DFT results

Calculations on antifluorite magnesium silicide with HSEsol yield a calculated band gap of 0.5 eV. Measurements on it find a band gap of 0.8 eV (approximate value). With hybrid DFT (HSE06), we obtain for BiKO₅Sr₂ (Immm) a calculated band gap of 2.8 eV. With hybrid DFT (HSE06), we obtain for N₄Sr₄Zr (P1̄) a calculated band gap of 1.8 eV. Calculations on niobium oxytrifluoride (P2₁2₁2₁) with r2SCAN+D4 yield a formation energy of -3.3 eV per atom. Calculations on Fe₃Ga₂Mn (C2/c) with DFT (r2SCAN) yield an average volume per atom of 13 Å3/atom. Calculations on (C₄H₃O₂N₂F)(C₂H₃OF₃) (P2₁) with r2SCAN, static, by perturbation theory yield a largest zero-frequency second-harmonic coefficient d for co-polarized fields of 0.75 pm/V and a static powder d_eff of 0.439 pm/V. With hybrid DFT (HSE06), we obtain for BiMg₂N (Pnma) a D_calc of 5.58 g/cm^3 and an energy relative to competing phases of 260 meV/atom. Calculations on AgInTe₃Zn (Cm) with Boltzmann equation in r2SCAN+rVV10 yield a proportion of κ_lat due to interband phonon tunnelling at room temperature (r2SCAN with vdW interactions) of 2.86 %, a κ_ph anisotropy ratio (max/min, 300 K, r2SCAN-BTE) of 1.25, a lattice contribution to the thermal conductivity along the least conducting axis at room temperature, calculated by solving the BTE with the r²SCAN functional of 2.16 W/mK, a mean fractional phonon linewidth ⟨Γ/ω⟩ at room temperature from vdW-corrected r²SCAN of 2.9 % and a κ_l,avg (300 K, phonon BTE, r2SCAN) of 2.40 W/mK.